Simulation summary

Within PBEsol+SOC, Rb2Sc2Bi2Te [I4/mmm, #139] (fixed Rb2Sc2Bi2Se cell) is found to have a calculated Eg of 0.00 eV.